Computed values

| Compound | Space group | System | Method | Result |
|---|---|---|---|---|
| TiTaS₃Se | P3m1 | at the lattice parameters of HfTaS₃Se | rVV10 | lowest q = 0 optical phonon frequency ν_opt (minus sign if imaginary) 23.35 cm-1 |
| BaSr5Si2O10 | Fmm2 | -3.6% biaxial strain in the (001) plane, other dimensions held | PBEsol | lowest q = 0 optical phonon frequency ν_opt (minus sign if imaginary) 57.83 cm-1; average ε_∞ 3.684; long-wavelength index of refraction (isotropic average) 1.919 |
| CsLaIn₂I₆ | R3 | - | PBEsol | lowest q = 0 optical phonon frequency ν_opt (minus sign if imaginary) 19.56 cm-1; average ε_∞ 4.711; long-wavelength index of refraction (isotropic average) 2.171 |
| CaAg₃Si₂ | P6/mmm | - | PET-OMat-S (machine-learned potential) | lowest q = 0 optical phonon frequency ν_opt (minus sign if imaginary) 46.34 cm-1 |
| Ru2Pt3 | R-3m | +2.4% biaxial strain in the (0001) plane, other dimensions held | PBEsol | lowest q = 0 optical phonon frequency ν_opt (minus sign if imaginary) 51.75 cm-1 |
| AlVO₄ (aluminium vanadate) | C2/m | - | r2SCAN | lowest q = 0 optical phonon frequency ν_opt (minus sign if imaginary) 101.3 cm-1; average ε_∞ 3.853; long-wavelength index of refraction (isotropic average) 1.963 |
| ordered GaTe₀.₂₅S₀.₇₅ | P3m1 | - | rVV10 | lowest q = 0 optical phonon frequency ν_opt (minus sign if imaginary) 20.13 cm-1 |
| NbNiCuIn | F-43m | - | HSE06 | lowest q = 0 optical phonon frequency ν_opt (minus sign if imaginary) 140.1 cm-1 |
| Ti3ZnC | P63/mmc | - | PBEsol | lowest q = 0 optical phonon frequency ν_opt (minus sign if imaginary) 123.0 cm-1; phonon resistivity ρ_ph perpendicular to c at T = 300 K 100.6 μΩ-cm; c-axis electron-phonon resistivity at 300 K 38.66 μΩ-cm; EPC constant λ 0.387; 300 K electron mean free path 3.369 nm |
| TaSiGe | P3₂12 | - | r2SCAN | lowest q = 0 optical phonon frequency ν_opt (minus sign if imaginary) 94.89 cm-1 |
| Ag2Ga2STe3 | C2 | - | WC | lowest q = 0 optical phonon frequency ν_opt (minus sign if imaginary) 24.36 cm-1 |
| Cd2Ag3 | Immm | -1.5% uniaxial strain along [001] | PBEsol | lowest q = 0 optical phonon frequency ν_opt (minus sign if imaginary) 52.31 cm-1 |